Calculated properties

NaCa<sub>7</sub>(O<sub>2</sub>)<sub>8</sub> (space group P1), (1 0 0) facet by r2SCAN => surface energy γ 0.51 J m⁻²
LaAgSb<sub>2</sub> (space group P4/nmm), (1 1 1) facet by r2SCAN => surface energy γ 0.79 J m⁻²
LaGe (space group Pnma), (211) surface by r²SCAN+rVV10 (remark: perhaps lowered by a distortion) => surface energy γ 1.02 J m⁻²
post-perovskite CaSnO<sub>3</sub>, (1 3 1) facet by r2SCAN => surface energy γ 1.31 J m⁻²